DFT results

We ran HSE12s on Ti substituting for Ta in Ta2AlC MAX phase [P63/mmc] (1 in 16) and found that its density of states within about 0.4 eV of the Fermi level is 0.255 states/eV per atom.
When the (001) GeTa surface [P2_13, #198] (thickness t = 5.1 Å) is calculated with DFT (r2SCAN), the mean distance to the nearest neighbour is 2.633 Å, the distance between the film's outermost nuclei is 3.619 Å and the shortest distance between two atoms is 2.603 Å.
We ran r²SCAN+rVV10 on mercury substituting for copper (Hg(Cu)) in Cu2GeMnS4 [I-42m, #121] (substituted fraction x = 1/8) (remark: doubtful: it includes the strain energy of another functional's geometry) and found that its substitution energy is 1.67 eV.
We ran DFT (LDA) on the (110) AlV3 surface [P4/mmm, #123] (thickness t = 4.3 Å) (remark: doubtful: it includes the strain energy of another functional's geometry) and found that its surface energy is 2.52 J/m².
When Ti3MoZn2 [Cmmm] is calculated with AM05, the density of states within about 0.4 eV of the Fermi level is 0.839 states/eV per atom.
When phosphorus substituting for tellurium (P(Te)) (next to 1 Ag and 3 Pt) in Ag3Pt3Te8 [R-3m, #166] (substituted fraction x = 1/16) is calculated with DFT (PBEsol), the density of states within about 0.4 eV of the Fermi level is 0.515 states/eV per atom.
When C6MoNb5 [P-62m, #189] is calculated with DFT (r2SCAN), the bulk modulus is 291 GPa.
When BiLa2SbY2 [Imma, #74] is calculated with SevenNet-l3i5 (machine-learned potential), the bulk modulus is 56 GPa.
When CdCu2GeS3Se [Cm, #8] is calculated with hybrid DFT (HSE06), the calculated band gap is 1.46 eV.
We ran DFT (PBEsol) on oxygen substituting for bromine (O(Br)) in a sheet of Br3Sc (substituted fraction x = 1/24) and found that its calculated widest gap near the Fermi level is 2.958 eV and its calculated gap between filled and empty levels is 0.000 eV.
We ran PET-OMat-S (machine-learned potential) on the (010) NaNiO2 surface [P2_1/c, #14] (thickness t = 13.5 Å) and found that its surface energy is 1.03 J/m².
When Br2Cl2I2Rb2Te [C2/m, #12] is calculated with LAK (remark: doubtful: it includes the strain energy of another functional's geometry), the energy of formation is -1.31 eV per atom.
We ran HSE06+D3(BJ) on Cl substituting for S (next to 2 Mo and 1 Nb) in NbMo3S3Se5 [Cm] (1 in 6) and found that its density of states within about 0.4 eV of the Fermi level is 0.152 states/eV per atom.
When a neutral Br-on-Au antisite in Fr4AuBr3 [Cmmm] (32-atom cell, from the pure elements) is calculated with PET-MAD-S 1.6 (machine-learned potential), the defect formation energy is -3.39 eV.
When the (11-20) IrSr2Zn surface [R3m, #160] (thickness t = 10.8 Å) is calculated with hybrid DFT (HSE06), the density of states within about 0.2 eV of the Fermi level is 0.544 states/eV per atom.
We ran DFT (LDA) on a neutral nickel antisite on the cobalt site (Ni(Co)) in Co3NiO8 [R-3m, #166] (24-atom cell, chemical potentials of the pure elements) (remark: doubtful: it includes the strain energy of another functional's geometry) and found that its defect formation energy is 0.70 eV.